First-principles data

(110)-oriented Rh$_3$Ni surface (Pmmm), 10.8 Å thick film
functional: DFT (LDA)
density of states within about 0.2 eV of the Fermi energy: 1.747 states/eV per atom

CsLiCdSe$_2$ (I$\bar{4}$m2)
functional: DFT-PBEsol
second-order elastic constant C$_{33}$: 35.86 GPa
second-order elastic constant C$_{44}$: 13.05 GPa
ν$_{VRH}$: 0.244
longitudinal wave speed c$_L$ in a polycrystal: 3.009 km s⁻¹
transverse wave speed c$_T$ in a polycrystalline solid: 1.750 km s⁻¹
Debye characteristic temperature from elastic data: 191.4 K